Task: estimate the r2SCAN+D3(BJ) result for Bi<sub>2</sub>CdS<sub>4</sub> [R-3m] (-1.5% [1-100] uniaxial strain).
Answer: average electron effective mass 0.24 m_0

Task: estimate the PBEsol+DMFT result for AlMn<sub>4</sub> [I4/m].
Answer: largest lasting magnetic moment of any d shell in the paramagnetic regime 0.675 μB, largest instantaneous d-shell magnetic moment 2.096 μB and quasiparticle mass enhancement 1.790

Q: What does PBEsol+U give for CuLu<sub>2</sub>N<sub>3</sub> [Immm] (in the unit cell of La<sub>2</sub>CuN<sub>3</sub>)?
A: The calculated band gap E<sub>g</sub> is 0.00 eV.

Q: What does DFT (LDA) give for Fe [Fm-3m] (+1% [111] uniaxial strain)?
A: The density of states N(E) averaged over approximately E<sub>F</sub> ± 0.2 eV is 1.621 states/eV per atom, the average band velocity magnitude at E<sub>F</sub> is 3.772 10⁵ m/s and the spin polarization near the Fermi level is -6.19 %.

Task: estimate the r2SCAN-L result for WC-type WN (+3% [0001] uniaxial strain).
Answer: density of states N(E) averaged over approximately E<sub>F</sub> ± 0.2 eV 0.560 states/eV per atom, average band velocity magnitude at E<sub>F</sub> 6.722 10⁵ m/s, E<sub>strain</sub> 13.04 meV/atom and uniaxial tensile stress (negative in compression) 14.96 GPa

Q: What does LAK give for monoclinic ZrO<sub>2</sub> [P2<sub>1</sub>/c] (remark: doubtful)?
A: The hole effective mass (harmonic mean over directions) is 2.569 m_0.

Task: estimate the r2SCAN+D3(BJ) result for NbSSe [R3m].
Answer: density of states N(E) averaged over approximately E<sub>F</sub> ± 0.2 eV 0.934 states/eV per atom

Q: What does DFT-PBEsol give for Gd2S3-type Y<sub>2</sub>O<sub>3</sub> (biaxial ε<sub>∥</sub> = +0.8%, (001) plane)?
A: The average electron effective mass is 0.66 m_0.